First-principles data

Q: What does MACE-MPA-0 (machine-learned potential) give for Ca₂RhO₄ (Cmce, No. 64)?
A: The lowest optical phonon at the zone centre (negative if imaginary) is -111.9 cm⁻¹.

Task: estimate the PBEsol result for ordered K₀.₅Li₀.₅BiO₃ (R3, No. 146).
Answer: formation energy -1.2 eV per atom

Task: estimate the PBEsol result for BaAlGe (P-6m2, No. 187).
Answer: formation energy -0.5 eV per atom

Q: What does LDA give for MnFePd₆ (P4/mmm, No. 123) (remark: doubtful: it includes the strain energy of another functional's geometry)?
A: The formation energy is -0.1 eV per atom.